Calculated properties

Ca2TiNbO6 (P4/mmm)
functional: PW91
remark: doubtful: it includes the strain energy of another functional's geometry
ΔH_f: -3.04 eV atom⁻¹

O2Si (C2)
functional: DFT (PBE)
remark: doubtful: it includes the strain energy of another functional's geometry
ΔH_f: -2.63 eV atom⁻¹
experiment: O2Si (alpha, P3121): formation enthalpy -910.94 kJ/mol (298 K)

Mg3ZnO4 (R-3m)
functional: DFT (PBEsol)
remark: doubtful: it includes the strain energy of another functional's geometry
ΔH_f: -2.43 eV atom⁻¹

Se6Si2Sn (C2)
functional: DFT (PBE)
ΔH_f: -0.30 eV atom⁻¹